First-principles data

| crystal | space group | system | method | remark | result | experiment |
|---|---|---|---|---|---|---|
| ScSr2TaO6 | Pmm2 | +1% uniaxial strain along [100] | PBE | - | strain averaged over the two transverse directions -0.225 % | - |
| SnZnO3 | R32, no. 155 | - | LDA+U | - | elastic constant C13 123.5 GPa; elastic constant C33 267.0 GPa; elastic constant C44 59.97 GPa; isotropic Poisson ratio (VRH) 0.348; polycrystalline longitudinal elastic wave velocity v_l 6.237 km s⁻¹; transverse sound velocity v_t of the polycrystalline aggregate 3.009 km s⁻¹ | - |
| Ni2SmSb2 | P4/nmm, no. 129 | - | PBE | - | unit-cell parameter a 4.448 angstrom; cell length c 10.00 angstrom | - |
| Si-II | - | +2.4% uniaxial strain along [110], other dimensions held | PET-OMAD-S (machine-learned potential) | - | E(ε) − E(0) 5.170 meV per atom; axial stress under uniaxial loading (tensile positive) 4.487 GPa | - |
| NbBiSn2O6 | - | isolated sheet, +1.6% biaxial strain in its plane | PET-MAD-S 1.6 (machine-learned potential) | - | E(ε) − E(0) 4.818 meV per atom; mean in-plane 2D stress (positive = tensile) 1.774 N/m | - |
| WSnO5 | I4mm, no. 107 | - | vdW-DF | - | electron effective mass 0.85 m_0 | - |
| GaN | - | +2% biaxial strain in the (0001) plane | PBEsol | - | directionally averaged hole effective mass (harmonic mean) 0.326 m_0; E(ε) − E(0) 11.43 meV per atom; mean in-plane stress (negative in compression) 7.887 GPa | unstrained GaN (P63mc): hole mass = 0.6 m_e (300 K) |
| rock-salt LiCl | Fm-3m | +2% biaxial strain in the (001) plane | PBE+D3(BJ) | - | E(ε) − E(0) 2.094 meV per atom; mean in-plane stress (negative in compression) 1.416 GPa | - |
| InScO3 | P63/mmc | on the lattice of InAlO3 | PBEsol | - | electron effective mass 0.33 m_0 | - |
| ZrSiC2 | P3m1, no. 156 | - | HSE06@PBE | - | calculated electronic band gap 1.35 eV | - |
| SnZrBa2O6 | P4/mmm, no. 123 | - | PBEsol | - | low-frequency dielectric constant 30.6 | - |
| ordered Sc0.125Ga0.125Al0.75N | C2/m, no. 12 | +0.75% biaxial strain in the (100) plane | PBEsol | - | directionally averaged hole effective mass (harmonic mean) 0.522 m_0; E(ε) − E(0) 1.284 meV per atom; mean in-plane stress (negative in compression) 3.198 GPa | - |
| MgLi6O4 | P6_3mc, no. 186 | - | r2SCAN | - | calculated electronic band gap 5.01 eV | - |
| ordered Cd0.8Hg0.2S | Cm, no. 8 | - | MACE-MPA-0+D3(BJ) (machine-learned potential) | - | lowest Γ-point phonon frequency excluding acoustic modes (imaginary reported as negative) 27.02 1/cm | - |
| Hf4CN3 | Cmmm, no. 65 | +3% biaxial strain in the (100) plane | r2SCAN | - | density of states N(E) averaged over approximately E_F ± 0.2 eV 0.261 states/eV per atom; mean in-plane stress (negative in compression) 15.60 GPa | - |
| ordered Sn0.125Si0.375Ge0.5 | Amm2, no. 38 | - | LDA | without LO-TO splitting | maximum zone-center phonon frequency (no LO-TO splitting) 402 1/cm | - |